Computed values

Task: estimate the scalar-relativistic MP2 result for an isolated neutral Rh–Rh atom pair (lowest electronic state found, classical scattering by the repulsive part of the potential, by centre-of-mass energy) (remark: not checked against measurements; far from CCSD(T), as second order isn't enough).
Answer: momentum-transfer cross section (at 100 eV) 4.53 Å² and momentum-transfer cross section (at 300 eV) 3.04 Å²

Task: estimate the HSE06//r2SCAN+rVV10 result for Cl-terminated Si(111) (one Cl per top Si atom) with 10.4 Cl per nm² additionally adsorbed (1.15 nm² cell) (remark: a rebuilt layer, which a real surface needn't reach; r2SCAN+rVV10 missed its lab check on level shifts).
Answer: shift of the vacuum level from the unmodified surface (against the potential deep in the slab) 0.23 eV

Task: estimate the RPBE on r2SCAN geometries result for gallium diffusion by exchange with a vacancy in Ti-Al compound TiAl3 (I4/mmm) (on Al's site, paired with a vacancy of Al) (remark: not checked against measurements).
Answer: solute-vacancy binding energy (positive if they attract) 0.02 eV

Task: estimate the RPBE//rev-vdW-DF2 result for the reaction SiH4* → SiH3* + H* on Si-terminated C54-TiSi2(111) precovered with 10.3 Cl per nm² (1.36 nm² cell) (remark: the layer has a lower arrangement that the search missed; the surface itself rearranges; counts from the reactant's rearranged layer; the top may be too high, as its layer is in a higher form than the reactant's; may include a further rebuilding of the surface).
Answer: energy of the transition state relative to the gas-phase reactant 2.04 eV

Task: estimate the RPBE//rev-vdW-DF2 result for AlHI2 adsorbed on Al/Co-terminated CoAl(110) (remark: the same calculation in rev-vdW-DF2 missed its lab check; an adsorbate has partly split; some starts fell apart, so it may be short-lived).
Answer: adsorption energy (negative if bound) -2.16 eV and formation energy (against Al(s), HI(g) and H2(g)) -3.60 eV

Q: What does PBE0-D3(BJ)//ωB97X-D3(BJ) give for the process HNSi(g) + e⁻ → NH(g) + Si⁺(g) + 2e⁻ (parent molecule: iminosilylene) (remark: not checked against measurements)?
A: The thermochemical threshold energy at 0 K is 14.45 eV.

Q: What does transition-state theory with Eckart tunneling on ωB97M-V//ωB97X-D3(BJ) give for the gas-phase oxygen transfer CoCp(CO) + N2O → CoOCp(CO) + N2 (remark: this method missed its lab check on rates; part of the path wasn't followed, so the barrier may be higher)?
A: The log10 of the reaction probability per collision (100 °C, high-pressure limit) is -16.5, the log10 of the reaction probability per collision (200 °C, high-pressure limit) is -13.9, the log10 of the reaction probability per collision (300 °C, high-pressure limit) is -12.3 and the log10 of the reaction probability per collision (400 °C, high-pressure limit) is -11.1.

Task: estimate the r2SCAN+rVV10 result for antipolar orthorhombic (Pbca) ZrO2 with Y on 6.25% of the cation sites and compensating vacancies on 1.56% of the O sites, with the dopants filling adjacent cation planes in turn, normal to the polar phase's b axis (stress-free, Zr30Y2O63 cell).
Answer: mean Bader charge of Y 2.24 e, mean Bader charge of Zr 2.69 e and mean Bader charge of O -1.35 e

Q: What does PBE0-D3(BJ)//ωB97X-D3(BJ) give for gaseous IrCp(PF3) (name: (cyclopentadienyl)(trifluorophosphine)iridium) (remark: not checked against measurements; a ground state's spin is unsure)?
A: The vertical ionization energy is 7.23 eV, the adiabatic ionization energy is 6.88 eV, the vertical electron affinity is 1.29 eV and the adiabatic electron affinity is 1.73 eV.

Task: estimate the r2SCAN+rVV10 result for Cl atom adsorbed on the amorphous Al2O3 surface at 7.2 OH/nm² (coverage 0.90 per nm²) (remark: one small patch, and a learned potential made the glass; the surface is metastable, as it has a lower form; a bond of the surface opens).
Answer: shortest bond from adsorbate Cl to surface O 2.41 Å

Q: What does RPBE//rev-vdW-DF2 give for the reaction Rh(C2H4)2(Cp)* → Rh(cyclo[CCHCHCHCH])(C2H4)2* + H* on Rh(111) precovered with 1.9 (Cp) per nm² (1.57 nm² cell) (remark: any barrier to entering the layer is left out)?
A: The energy of the transition state relative to the gas-phase reactant is 1.38 eV.

Q: What does r2SCAN meta-GGA give for Sn substituting for Ru at the Σ5 (310)[001] symmetric tilt grain boundary in CsCl-type RuAl (substituting for Ru 3.2 Å from the boundary plane, one solute atom per 0.84 nm²) (remark: not checked against measurements)?
A: The segregation energy from a substitutional site in bulk RuAl (negative if bound) is 0.58 eV.

Q: What does HSE06 hybrid DFT give for molybdenum-site ruthenium in 2H-MoTe2 (P63/mmc) (with the pure elements as reservoirs) (remark: a lower state may be missing; a hybrid suits this metal reservoir poorly; not checked against measurements)?
A: The formation energy with Fermi level at valence band top (charge -1) is 1.67 eV.

Q: What does DFT (PBEsol) give for O_N in an amorphous-Ta2O5 stack between TiN(001) electrodes carrying 5.2×10¹⁴ additional O per cm² (4.3 Å inside the electrode from interface 1, at a site bonded to 6 Ti, 8.6×10¹³ per cm²) (remark: one site in one model; not checked against measurements)?
A: The formation energy at the electrode's Fermi level (against O2 molecules and N2 molecules) is -1.48 eV.

Task: estimate the RPBE ΔSCF on r2SCAN+rVV10 geometries result for a C atom (bonded to O and 2 C, and to Ru of the surface) of intact adsorbed acetone on bare Ru(0001) surface (coverage 0.99 per nm²).
Answer: core-level C 1s binding energy (from the Fermi level, calibrated to one measured line) 285.19 eV

Task: estimate the a collision-limit estimate on PBE0-D3(BJ) result for the gas-phase reaction InMe(NH2)2 → In(NH2)2 + Me (remark: not checked against measurements).
Answer: log10 of an upper bound on the high-pressure rate constant in s⁻¹ (200 °C) -10.7, log10 of an upper bound on the high-pressure rate constant in s⁻¹ (300 °C) -5.7 and log10 of an upper bound on the high-pressure rate constant in s⁻¹ (400 °C) -2.3

Q: What does r2SCAN + harmonic transition-state theory on rescaled RPBE geometries and vibrations give for N_i diffusion in Ni (Fm-3m) (ferromagnetic, under 1 bar each of NH3 and H2, as if the solution stayed dilute and no compound formed) (remark: the same calculation in RPBE missed its lab check on diffusivities; this functional tends to overestimate metals' moments)?
A: The log10 of the permeability in atoms/(m s) (100 °C) is -18.3, the log10 of the permeability in atoms/(m s) (400 °C) is 0.6 and the log10 of the permeability in atoms/(m s) (800 °C) is 9.5.

Q: What does r2SCAN with HSE06 band edges give for Sn on P's site in zinc-blende GaP (F-43m) (remark: this method missed its lab check)?
A: The highest stable charge is 1 e and the lowest stable charge is -1 e.

Task: estimate the scalar-relativistic Hartree-Fock result for an isolated neutral Si–Fe atom pair (lowest electronic state found, relative to the separate atoms) (remark: not checked against measurements).
Answer: interaction energy (0.5 Å apart) 745.0 eV, interaction energy (0.6 Å apart) 434.3 eV, interaction energy (0.7 Å apart) 266.5 eV, interaction energy (0.8 Å apart) 161.8 eV, interaction energy (0.9 Å apart) 98.87 eV and interaction energy (1 Å apart) 61.87 eV

Task: estimate the r2SCAN meta-GGA result for polar orthorhombic (Pca21) ZrO2 with Y on 3.12% of the cation sites, Ga on 3.12% of the cation sites and compensating vacancies on 1.56% of the O sites (stress-free, one quasi-random Zr30YGaO63 cell, uniform polarization reversal with the polar and spacer layers swapping roles) (remark: the same calculation in r2SCAN+rVV10 missed its lab check; real films switch at far lower fields).
Answer: intrinsic coercive field from the path's steepest slope (forward) 6.3 MV/cm and intrinsic coercive field from the path's steepest slope (backward) 4.8 MV/cm

Task: estimate the HSE06 on r2SCAN geometries result for an O atom (bonded to 2 In and 1 Ga; to 3 In without the defect; 2.27 Å from the defect) at an O vacancy (charge +2; the missing O was bonded to 1 In and 2 Ga; nearest metals Ga at 2.0 Å, Ga at 2.1 Å, In at 2.2 Å, Ga at 3.2 Å and In at 3.2 Å) in amorphous In-Ga-O with In:Ga = 3:1 (remark: such values missed their lab check; a learned potential made the glass).
Answer: quadrupole coupling C_Q of ¹⁷O 6.03 MHz

Task: estimate the optB88-vdW result for BN (P63/mmc) (layered hexagonal structure, in tension along [0001], other stresses relaxed).
Answer: true tensile stress (at 13.8% tensile strain) 2.21 GPa, true tensile stress (at 15% tensile strain) 2.24 GPa, true tensile stress (at 17.5% tensile strain) 2.26 GPa, true tensile stress (at 20% tensile strain) 2.24 GPa and true tensile stress (at 22.5% tensile strain) 2.19 GPa

Task: estimate the r2SCAN+rVV10 result for Hf0.5Zr0.5O2 in the tetragonal P42/nmc phase (clamped to the polar phase's (001) plane at -3% biaxial strain, in its own lowest orientation, one quasi-random Hf16Zr16O64 cell).
Answer: volume per cation site 32.59 Å³ and mean in-plane stress (positive if tensile) -9.2 GPa

Task: estimate the ωB97M-V//ωB97X-D3(BJ) result for the gas-phase dissociative electron attachment e⁻ + InMe(Me-amd) → In(Me-amd) + CH3⁻ (Me-amd: N,N'-dimethylacetamidinato) (remark: not checked against measurements).
Answer: thermochemical threshold energy at 0 K 0.89 eV